optB88-vdW//rev-vdW-DF2 gives the reaction Rh(C2H4)2(acac)* → Rh(C2H4)(acac)* + C2H4* on Rh(111) precovered with 6.4 CH3 per nm² (1.57 nm² cell, acac: acetylacetonate) (remark: the same calculation in rev-vdW-DF2 missed its lab check on clean surfaces' barriers; a lower path may have been missed; DFT didn't follow the whole path) an activation barrier relative to the adsorbed reactant of 1.39 eV and an ETS relative to the gas-phase reactant of 0.09 eV.